{"compound": "bare Mo(110)", "system": "reaction MoO2Cl2 → MoO2Cl* + Cl* at a full inhibitor layer of CF3COOH (bound by CF3COOH → C2OF3* + O* + ½ H2; 3.9 per nm²), less one molecule per cell,, 1.54 nm² cell, gas at 10 Pa", "method": "transition-state theory on optB88-vdW//r2SCAN+rVV10", "remark": "not checked against measurements; no saddle was found; the products lie above the transition state; with estimated vibrations", "log10 of the forward rate per site in s⁻¹, ignoring the reverse reaction (400 °C)": 4.2}